Computed values

| formula | space group | method | hyperbolic bandwidth [eV] | avg. Im ε_inter for λ from 800 to 2500 nm |
|---|---|---|---|---|
| Zn6Cu2Mg | Immm | DFT-r2SCAN | 0.00 | 39 |
| Zn3Cu3Ni2 | Pmmm | DFT-r2SCAN | 0.00 | 29 |
| CuTc2U | P4/mmm | DFT-r2SCAN | 0.00 | 58 |
| Hf4C2TeSe | P-6m2 | DFT-r2SCAN | 0.00 | 30 |
| SnAgSr2 | P4/mmm | DFT-r2SCAN | 0.01 | 26 |
| Sn3Pd2Ca3 | C2/m | DFT-r2SCAN | 0.00 | 34 |
| AlMnAu2 | P4/mmm | DFT-r2SCAN | 0.00 | 30 |
| Sc4RhCu2In | R-3m | DFT-r2SCAN | 0.00 | 31 |
| NbRh | P2/m | DFT-r2SCAN | 0.00 | 53 |
| Zn4LaSr | Imm2 | DFT-r2SCAN | 0.00 | 47 |
| AuPdCa4 | P4/mmm | DFT-r2SCAN | 0.00 | 29 |
| CaGa3Al4 | P4/mmm | DFT-r2SCAN | 0.02 | 30 |
| Ga4Au3PtSr2 | P-4m2 | DFT-r2SCAN | 0.00 | 43 |
| Au2Hf4CN | P-3m1 | DFT-r2SCAN | 0.00 | 34 |
| Ga2ZnAu4Ca | R-3m | DFT-r2SCAN | 0.00 | 42 |
| Sr2Pd3Ge5 | Ibam | DFT-r2SCAN | 0.00 | 43 |
| SnNi9Zr2 | P4/mmm | DFT-r2SCAN | 0.00 | 43 |
| AlCuIrCa2 | Imm2 | DFT-r2SCAN | 0.00 | 27 |
| Ga2AgMgCa | I-4m2 | DFT-r2SCAN | 0.00 | 21 |
| BaCaMg2Au4 | R-3m | DFT-r2SCAN | 0.00 | 27 |
| Ag2Pt3Ba | P6/mmm | DFT-r2SCAN | 0.00 | 18 |
| Rh4Mo3 | Immm | DFT-r2SCAN | 0.00 | 63 |
| In4Ag4Mg5 | I4/m | DFT-r2SCAN | 0.00 | 64 |
| Sn4Ag3Ca2 | Fmmm | DFT-r2SCAN | 0.00 | 54 |